a bilayer of GaSe-type In2SSe (Se-In-In-S from the bottom) on GaSe-type In2SSe (S-In-In-Se from the bottom) midway between AbbA BccB and AbbA CaaC stacking (sites lettered from the bottom, anions in capitals) was studied in r2SCAN+rVV10 (remark: not checked against measurements), where its energy relative to AbbA BccB stacking equals 16.67 meV per unit cell and its interlayer spacing between the facing atomic planes equals 3.282 Å.